Zr3B2N2 [R-3m] was studied in GGA-PBE, where its ΔH_f equals -1.41 eV per atom.
NbRhGe [F-43m, #216] was studied in r2SCAN meta-GGA, where its ΔH_f equals -0.66 eV per atom.
Within GGA-PBE, gadolinium oxide [R-3c, #167] is found to have a ΔH_f of -3.41 eV per atom. Experimentally, Gd2O3 (Ia-3) has a formation enthalpy of -1839 kJ/mol.
Ba3SrNb2Mo2O12 [I-42d, #122] was studied in r2SCAN meta-GGA, where its ΔH_f equals -2.92 eV per atom.
Tl3GaCl5 [P-3, #147] was studied in GGA-PBE, where its ΔH_f equals -1.07 eV per atom.
Ba3MgS4 [I-43m] was studied in r2SCAN meta-GGA, where its ΔH_f equals -2.08 eV per atom.
Mg5ZnBi3Sb [P3m1, #156] was studied in HSE06+D3, where its ΔH_f equals -0.29 eV per atom.
MnSbO2F4 [P1, #1] was studied in r2SCAN+U, where its ΔH_f equals -2.25 eV per atom.
SbOF [Pca21] was studied in r2SCAN meta-GGA, where its ΔH_f equals -1.88 eV per atom.
Within GGA-PBE, diopside (calcium magnesium metasilicate) [C2/c, #15] is found to have a ΔH_f of -2.91 eV per atom. As measured, CaMgSi2O6 (C2/c) has a formation enthalpy of -3206.2 kJ/mol, or -3.323 eV/atom (diopside, 298 K).
AuTe2Cl [Cmcm, #63] was studied in r2SCAN+D4, where its ΔH_f equals -0.34 eV per atom.
CH3OSCl [P21/c, #14] was studied in r2SCAN+D4, where its ΔH_f equals -0.42 eV per atom.